Computed values

Formula	Symmetry	Theory	Heat of formation [eV atom⁻¹]
ZnCsP	P-6m2	DFT (r2SCAN)	-0.54